DFT results

Cs2MnSnTe4 (cesium manganese tin telluride) (Fddd); r2SCAN+rVV10; band-gap shift per unit pressure -157 meV/GPa; calculated change in band gap per unit volumetric strain 2.09 eV; calculated hydrostatic deformation potential of the lowest direct gap (dE/d ln V) 1.81 eV; volume scaling exponent of the magnetic moment 0.02; bulk modulus 13.2 GPa
CaLaZn3 (Cmcm); r2SCAN meta-GGA; N(EF) 0.86 per eV per atom